Computed values

Q: What does r²SCAN give for tetragonal MnSiN2 (#122)?
A: The largest altermagnetic splitting is 0.09 eV and the lead of the best altermagnetic order over the best other is 60.8 meV per magnetic atom.

Q: What does r2SCAN+rVV10 give for SrTe2 (I4/mcm)?
A: The volume is 34 Å³ per atom.